Calculated properties

| formula | system | functional | smallest Zn-Zn separation within the cluster [Å] | d_min to surface O [Å] | Q_Bader of the cluster [e] | Hirshfeld net spin population N↑ − N↓ of the cluster [μ_B] | E_adh, frozen free-cluster reference (positive = bound) [eV] |
|---|---|---|---|---|---|---|---|
| Zn_3 cluster on the clean wurtzite ZnO(10-10) surface | energetically best mounded or standing shape | r²SCAN+rVV10 | 2.51 | 2.00 | 0.64 | 0.0 | 2.65 |